Compound  Symmetry  Functional  Energy of formation [eV/atom]  lab value
La2CuAuSe4  Pma2, No. 28  r2SCAN+rVV10  -1.5  -
Cd3Zn2Al2Te8  F222, No. 22  DFT (r2SCAN)  -0.6  -
K2SO4  P-3m1, No. 164  DFT (r2SCAN)  -2.0  K2SO4 (II, Pnma): formation enthalpy = -342.66 kcal/mol (298 K)
TbMn6GaGe5  P-6m2, No. 187  DFT (r2SCAN)  -0.3  -
La2O2(CO3)  Imm2  DFT (r2SCAN)  -2.9  -
LiLuMgAs2  P3m1, No. 156  DFT (r2SCAN)  -1.2  -
RbLaNb2O7  P4/mmm  DFT (r2SCAN)  -3.1  -
TlCuTiF7  P21, No. 4  r2SCAN+U  -2.8  -
AcBC2N2  P-1  DFT (r2SCAN)  -0.6  -
Ag2NiF4  I4/mmm, No. 139  r2SCAN+rVV10  -1.6  -
Ti2AuC  P63/mmc  DFT (r2SCAN)  -0.7  -
NaCa4(BO3)3  Ama2, No. 40  DFT (r2SCAN)  -3.0  -
Sr2FeAlO6  P4/mmm, No. 123  DFT (r2SCAN)  -2.6  -
VCuAl  Imma, No. 74  DFT (r2SCAN)  -0.2  -
CsRbTc2I6  Fm-3m, No. 225  r2SCAN+rVV10  -0.6  -
Li3Mn2In3O8  P3m1, No. 156  r2SCAN+U  -2.0  -